Calculated properties

| compound | space group | case | method | result |
|---|---|---|---|---|
| monoclinic SnSeO5 | C2/c | pressurized to 1.5 GPa | DFT (PBEsol) | median energy of the optical transitions 8.049 eV |
| trigonal AgRbSiCl6 | P312 | - | DFT (PBEsol) | median energy of the optical transitions 8.983 eV |
| BeMg2SeTe2 | Imm2 | +2.4% biaxial strain in the (010) plane, other dimensions held | r2SCAN meta-GGA | median energy of the optical transitions 5.688 eV; energy relative to the unstrained cell 9.755 meV/atom; mean in-plane stress, positive in tension 2.289 GPa |
| Zr2SOH2Br2 | Pm | +2.4% shear strain between [100] and [010] | rev-vdW-DF2 | median energy of the optical transitions 5.376 eV; energy relative to the unstrained cell 2.094 meV/atom; shear stress 1.635 GPa |
| triclinic Sc2Y5LaO12 | P1 | - | DFT (PBEsol) | median energy of the optical transitions 8.424 eV |
| rhombohedral PbGe3Te4 | R3m | pressurized to 2 GPa | DFT (PBEsol) | median energy of the optical transitions 1.556 eV |
| tetragonal Ga2SiSe | I-42d | under +1.5% shear between [100] and [001] | DFT (PBEsol) | median energy of the optical transitions 3.351 eV; energy relative to the unstrained cell 0.699 meV/atom; shear stress 0.649 GPa |
| orthorhombic copper gallium oxide | Pna21 | uniaxial strain ε = -2.4% along [001] | mBEEF | median energy of the optical transitions 4.803 eV |
| rhombohedral HfSiC2 | R3m | uniaxial ε_[0001] = +2.25%, ε_⊥ = 0 | DFT (PBEsol) | median energy of the optical transitions 3.919 eV; energy relative to the unstrained cell 7.592 meV/atom; uniaxial stress, positive in tension 8.307 GPa |
| monoclinic Al2Sr4Ge2AsP | Pm | - | mTASK | median energy of the optical transitions 3.838 eV |
| orthorhombic NaFr3BrCl3 | Amm2 | - | DFT (PBEsol) | median energy of the optical transitions 9.471 eV |
| Zr2N2Te | Immm | +2% biaxial strain in the (001) plane | DFT (PBEsol) | median energy of the optical transitions 3.549 eV; energy relative to the unstrained cell 10.97 meV/atom; mean in-plane stress, positive in tension 4.582 GPa |
| Ag3PO4 | P-43m | - | r2SCAN meta-GGA | median energy of the optical transitions 7.964 eV |
| orthorhombic AlGaIn2N4 | Amm2 | uniaxial strain ε = -0.5% along [100] | AK13 | median energy of the optical transitions 7.241 eV |
| chalcopyrite AgGaSe2 | I-42d | +3.38% shear strain between [001] and [110] | DFT-LDA | median energy of the optical transitions 3.576 eV; energy relative to the unstrained cell 2.149 meV/atom; shear stress 0.865 GPa |
| cubic Cu3La3Sb4 | I-43d | - | DFT (PBEsol) | median energy of the optical transitions 2.087 eV |
| NaZrPO5 | C2/c | +3.6% biaxial strain in the (001) plane, other dimensions held | HSE06+BSE | median energy of the optical transitions 8.558 eV |
| HfSe3 | P21/m | -1% biaxial strain in the (001) plane | r2SCAN+D3(BJ) | median energy of the optical transitions 4.381 eV; energy relative to the unstrained cell 2.124 meV/atom; mean in-plane stress, positive in tension -1.437 GPa |
| orthorhombic POCl3 | Pmn21 | pressurized to 3 GPa | rev-vdW-DF2 | median energy of the optical transitions 9.528 eV |
| monoclinic Ta3SBr7 | Cm | uniaxial strain ε = +1.5% along [010] | OFR2 | median energy of the optical transitions 4.763 eV |
| cubic HfCdF6 | Fm-3m | - | DFT (PBEsol) | median energy of the optical transitions 11.62 eV |
| monoclinic gold(III) fluoride | C2/m | - | r2SCAN+D3(BJ) | median energy of the optical transitions 6.307 eV |
| orthorhombic HgCd3S4 | Amm2 | (010) in-plane biaxial strain of +1.5% | HSE06+BSE | median energy of the optical transitions 4.421 eV |
| monoclinic NiN4H6O4 | C2/m | pressurized to 2 GPa | GAM | median energy of the optical transitions 5.120 eV |